First-principles data

Calculations on Sc2GaAlO6 in R3 (+3% biaxial strain in the (0001) plane) with GW (G0W0@PBE) yield a calculated band gap of 6.08 eV. Calculations on ordered AlAs₀.₅P₀.₅ in R3m ((112̄0) plane strained biaxially by +1%) with DFT (PBE) yield an energy relative to the unstrained cell of 2.176 meV/atom and a mean in-plane stress, positive in tension of 1.552 GPa.